With DFT (r2SCAN), we obtain for RhMnB<sub>2</sub> in P2<sub>1</sub>/c a volume per atom of 9.3 Å³ per atom.
Calculations on NaAg<sub>3</sub>Ru<sub>2</sub>S<sub>6</sub>O<sub>24</sub> in P-1 with r2SCAN+U yield a shear modulus μ of 21 GPa and a Young's modulus (Y) of 54 GPa.
Calculations on a (102)-oriented surface of Cd<sub>2</sub>Pb<sub>3</sub>S<sub>3</sub>F<sub>4</sub> in C2 with DFT (r2SCAN) yield a surface energy γ of 0.36 J/m².
Calculations on Hf11Al3B16 in P-6m2 with DFT (r2SCAN) yield a γ (most stable face and termination) of 1.30 J/m², a WF of the most easily formed facet in its most stable termination of 4.07 eV and a plan-view Al share of the lowest-surface-energy plane of 93 %.
With r2SCAN+rVV10, we obtain for RbCdAs in P63/mmc a ΔH<sub>f</sub> of -0.51 eV atom⁻¹.
Calculations on Bi<sub>4</sub>O<sub>7</sub> in P-1 with DFT (r2SCAN) yield an elongation of the Wulff shape of 1.03, a Wulff shape flatness of 1.21, a surface energy weighted by Wulff facet area fractions of 0.56 J/m², a nanoparticle formation energy (size 5 nm) of -1.125 eV atom⁻¹ and an equilibrium crystal shape (ECS) sphericity Ψ of 0.91.
With DFT (r2SCAN), we obtain for PtYCa in Pnma a ΔH<sub>f</sub> of -0.91 eV atom⁻¹.
Calculations on the (01-15) surface of Ba2CaB6O12 in R-3 with DD-RSH-CAM, with the vacuum from r2SCAN yield an ionisation potential of the most stable crystal face calculated with DD-RSH-CAM of 9.18 eV and an electron affinity χ calculated with DD-RSH-CAM of -0.03 eV.